| Formula | Space group | Case | Theory | Result |
|---|---|---|---|---|
| CuSnO2 | P6_3/mmc | - | PBEsol | DOS near E_F (about ±0.2 eV) 0.459 states/eV per atom; spin polarisation near the Fermi level -49.65 %; polycrystalline shear modulus in the Voigt-Reuss-Hill approximation 41.09 GPa; Hill Young's modulus E_H 112.3 GPa; c11 172.1 GPa; c12 114.7 GPa |
| CaGe2Ir2 | I4/mmm | - | optB88-vdW | DOS near E_F (about ±0.2 eV) 0.682 states/eV per atom |
| SrPtGe3 | I4mm | - | r²SCAN-L | DOS near E_F (about ±0.2 eV) 0.345 states/eV per atom |
| AlGa2Ge | P4/mmm | - | rVV10 | DOS near E_F (about ±0.2 eV) 0.385 states/eV per atom |
| Co2Si | Fm-3m | - | MS-B86bl | DOS near E_F (about ±0.2 eV) 1.226 states/eV per atom; Fermi-surface average of v_F 3.520 10⁵ m/s; maximum site-projected spin moment 0.001 Bohr magnetons |
| Ta2NbWC2 | P3m1 | - | HSE06 | DOS near E_F (about ±0.2 eV) 0.252 states/eV per atom |
| NbAl | Cmcm | - | r²SCAN | DOS near E_F (about ±0.2 eV) 0.301 states/eV per atom; Fermi-surface average of v_F 4.950 10⁵ m/s; ħω_p (directional average) 3.632 eV; (ρλ)_avg over directions 21.13 10⁻¹⁶ Ω m² |
| RhPt2Al2 | P-3m1 | - | vdW-DF3-opt1 | DOS near E_F (about ±0.2 eV) 0.218 states/eV per atom |
| Pb | Fm-3m | - | HSE12s | DOS near E_F (about ±0.2 eV) 0.423 states/eV per atom; Fermi-surface average of v_F 16.86 10⁵ m/s |
| NbSiAs | P4/nmm | -3% biaxial strain in the (110) plane, other dimensions held | r²SCAN | DOS near E_F (about ±0.2 eV) 0.170 states/eV per atom; ħω_p (directional average) 2.494 eV; (ρλ)_avg over directions 39.47 10⁻¹⁶ Ω m²; strain energy 42.01 meV atom⁻¹; average of the two in-plane principal stresses (tension taken as positive) -15.03 GPa |
| Ti2InC MAX phase | - | (10-10) biaxial strain, ε_∥ = +3.6%, ε_⊥ = 0 | LDA | DOS near E_F (about ±0.2 eV) 0.343 states/eV per atom |
| Hf2GeN | P6_3/mmc | under biaxial strain of +1.2% in the (0001) plane | HSE06 | DOS near E_F (about ±0.2 eV) 0.315 states/eV per atom; average of the two in-plane principal stresses (tension taken as positive) 2.988 GPa |